DFT results

Hhfac adsorbed on Al/Cu-terminated η2-CuAl(001) (axes b < c < a), Hhfac: hexafluoroacetylacetone (enol) by r2SCAN+rVV10//rev-vdW-DF2 (remark: the same calculation in rev-vdW-DF2 missed its lab check on binding energies) => G$_{ads}$ (harmonic), 10 Pa, 200 °C -1.74 eV, G$_{ads}$ (harmonic), 10 Pa, 300 °C -1.43 eV, G$_{ads}$ (harmonic), 10 Pa, 400 °C -1.13 eV
H2 adsorbed on Rh(100) by optB88-vdW//rev-vdW-DF2 (remark: the same calculation in rev-vdW-DF2 missed its lab check on binding energies; some starts fell apart, so it may be short-lived) => G$_{ads}$ (harmonic), 10 Pa, 200 °C 0.60 eV, G$_{ads}$ (harmonic), 10 Pa, 300 °C 0.73 eV, G$_{ads}$ (harmonic), 10 Pa, 400 °C 0.85 eV